First-principles data

| Crystal | Symmetry | System | Method | Remark | Result |
|---|---|---|---|---|---|
| low-density a-InGaZnO4 (ρ = 5.53 g/cm³) | - | O atom (neighbours Ga at 1.88 Å (which has 4 O), Ga at 1.95 Å (4 O), Zn at 2.06 Å (4 O), Zn at 2.23 Å (5 O)), pristine structure from quench run 2, 1 eV line broadening, absolute energy scale set by the measured peak of ZnO | r2SCAN with half a core hole | such values missed their lab check; a learned potential made the glass | oxygen K-edge photoabsorption onset (defined by σ reaching 0.25 Mb) 532.79 eV; spectral centroid E_c of the oxygen K-edge absorption in the range 528 to 548 eV 538.66 eV; photon energy of the 1st of 2 absorption maxima at the oxygen K edge 535.5 eV; O K-edge absorption peak energy (2nd of 2 peaks) 540.1 eV |
| Cl_O in amorphous In-Ga-Zn-O (In:Ga:Zn = 10:1:1) | - | averaged across sites, E_F at the CBM, relative to half the Cl2 and half the O2 energies | DD-PBE0 | a learned potential made the glass; not checked against measurements; the sites that gave a value needn't be typical; some sites trap no further electrons; some of its traps are shallow in r2SCAN, and may ionise in a larger cell | E_form, charge state -1 2.68 eV |
| bare Ru(0001) | - | surface Ru atom (bonded to H and 9 Ru, and to 2 C of the adsorbate; 0.1 Å above the adsorbate-free surface's top heavy atom) beside intact adsorbed 3-hexyne, coverage 0.99 per nm² | r2SCAN on r2SCAN+rVV10 geometries | - | Bader atomic charge q(Ru) in the electronic ground state 0.11 e; Bader charge on Ru in the core-hole state, including the charge of the hole -0.17 e |
| amorphous LaAlO3 with one added Al atom | - | q = +3, cell-to-cell mean | HSE06 on r2SCAN geometries | not checked against measurements; a learned potential made the glass; a lower path may be missing | barrier for 10 Å migration out of its deepest site 3.64 eV |
| 4H-SiC | P63mc | substitutional W on the Si site, 1×10²⁰ cm⁻³ defects of charge +2 on quasi-cubic Si sites of the 4H lattice, mean over crystal directions, ignoring scattering by free carriers | r2SCAN + T-matrix and Boltzmann transport | this method missed its lab check on dopants that give free carriers; the defect's scattering is probably a little low | lattice thermal conductivity κ_L at 300 K including only the force-constant perturbation of the defect 294 W m-1 K-1 |
| a-SiO2 surface with an areal OH density of 4.1 × 10¹⁴ cm⁻² | - | reaction O-H* + SiH3(NiPr2) → O-SiH2(NiPr2)* + H2 (first ligand exchange), 1.45 nm² supercell | transition-state theory on HSE06-D3(BJ)//r2SCAN+rVV10 with a CCSD(T) cluster correction | r2SCAN+rVV10 missed its lab check on barriers; one patch of a glass that a learned potential made | lg(k/s⁻¹) for passage over the barrier from the adsorbed state at 100 °C -7.5; lg(k/s⁻¹) for passage over the barrier from the adsorbed state at 200 °C -3.2; lg(k/s⁻¹) for passage over the barrier from the adsorbed state at 300 °C -0.4; lg(k/s⁻¹) for passage over the barrier from the adsorbed state at 400 °C 1.6 |
| H interstitial near the interfaces of a HfO2/SiO2/Si(110) gate stack | - | 1.7 Å into the amorphous SiO2 from interface 4, the lower (110) face of Si against SiO2, bonded to 1 O at charge +1, bonded to 2 Hf at charge -1 | TASK | one site in one model; one charge is only metastable; the H stays a proton, with its electrons on the stack's own atoms; a charge may be bound only by the small cell; its depth differs with its charge; the same calculation in HSE06 missed its lab check | defect level (0/-1) above E_V of silicon -0.27 eV |
| the aqueous cleavage of the Si-N bond of Si(CH3)(OH)2-NHSiH3 (a cluster model of SiCN) by HF2⁻ | - | 3 further explicit waters, etchant at 1 mol/L, associative path | ωB97M-V/C-PCM//B3LYP-D4 | this method missed its lab check | reactant-complex free energy at 25 °C, referenced to the free reactants 17.0 kJ mol⁻¹; relative Gibbs energy of TS1 (Si-F formation, 25 °C, separated reactants taken as zero) 75.9 kJ mol⁻¹; ΔG of the adduct intermediate with respect to the separate reactants at 25 °C 18.9 kJ mol⁻¹; Gibbs free energy of the product complex relative to the separated reactants at 25 °C -21.3 kJ mol⁻¹ |
| (010)-oriented β-Ga2O3 with a hydroxylated surface, 5.8 terminal and 5.8 bridge-bonded OH per nm² | - | reaction (O)2GaMe* + H2O → (O)2Ga(OH)* + CH4 (co-reactant's ligand exchange; following O-H* + GaMe3 → O-GaMe2* + CH4 and then O-H* + O-GaMe2* → (O)2GaMe* + CH4; the grafted Ga is bonded to two O and two OH of the surface), 1.37 nm² surface cell | HSE06-D3(BJ)//r2SCAN+rVV10 | r2SCAN+rVV10 missed its lab check on barriers; a higher saddle may lie on the way; a lower path may exist; the barrier may be largely the molecule's release from another site | activation energy from the adsorbed state 1.56 eV; TS energy vs. separated reactants 0.51 eV; barrier for the back reaction of the adsorbed products 1.13 eV |
| interstitial oxygen in amorphous indium zinc oxide (In:Zn = 1:1) | - | electron chemical potential at the CBM, ½O2 as the reservoir | HISS | a learned potential made the glass; not checked against measurements, and a related check on crystals missed | standard deviation of the formation energy over sites, charge state 0 0.19 eV; standard deviation of the formation energy over sites, charge state -2 0.28 eV |
| Nb | Im-3m | Se on Nb's site | RPBE + defect scattering theory | - | dρ_0/dc (c → 0) 5.51 μΩ cm per at.% |
| CH3CCC(CH3)O adsorbate on the Al/Ni-terminated NiAl(110) facet | - | - | detailed balance with unit sticking on rev-vdW-DF2 | this method missed its lab check on binding energies | log10(k_des/s⁻¹) at 200 °C -8.1; log10(k_des/s⁻¹) at 300 °C -3.3; log10(k_des/s⁻¹) at 400 °C 0.1 |
| scission of surface-bound Al(CH3)2 into surface-bound Al(CH3) and CH3 on the Al/Rh termination of RhAl(110) | - | - | harmonic transition-state theory on RPBE//rev-vdW-DF2 | - | log10(k_f/s⁻¹) at 200 °C 10.3; log10(k_f/s⁻¹) at 300 °C 10.7; log10(k_f/s⁻¹) at 400 °C 11.0; log10 of the site-normalized backward rate constant in s⁻¹ at unit coverages, 300 °C 8.4 |
| Si–H bond cleavage in the silicon cluster model Si(SiH3)3-H by OH⁻ in aqueous solution | - | plus 3 explicit H2O, etchant conc. 1 M, proceeding associatively | ωB97M-V/SMD//B3LYP-D4 | this method missed its lab check | ΔE_el(separated reactants → reactant complex) -20.1 kJ mol⁻¹; ΔE_elec of TS1 (Si-O formation) vs. separated reactants -20.5 kJ mol⁻¹; electronic energy of the intermediate (IM, adduct) relative to the separated-reactant asymptote -32.9 kJ mol⁻¹; electronic energy of transition state 2, where the silicon–hydrogen bond breaks and hydrogen is transferred, relative to infinitely separated reactants 25.6 kJ mol⁻¹; electronic energy of the product complex relative to the isolated reactants -82.8 kJ mol⁻¹ |
| NH_Te defect in free-standing single-layer 2H-MoTe2 | - | - | r2SCAN+rVV10 | such values missed their lab check | acceptor ionization energy (0/1-) 1.37 eV; charge-state transition level (0/1-) under the CBM -0.20 eV; ε(0/-1) vs. vacuum -3.70 eV |
| reaction Rh(CH2CHCH2)(CO)2(g) + 5/2 HCHO(g) → Rh(s) + CH3CHCH2(g) + 9/2 CO(g) + 2 H2(g) | - | - | RPBE//rev-vdW-DF2 | this method missed its lab check, putting depositions too far uphill | ZPE-uncorrected reaction energy (electronic energies only) 1.63 eV; reaction free energy at 200 °C with each gas at 1 bar -1.35 eV; reaction free energy at 300 °C with each gas at 1 bar -1.88 eV; reaction free energy at 400 °C with each gas at 1 bar -2.41 eV |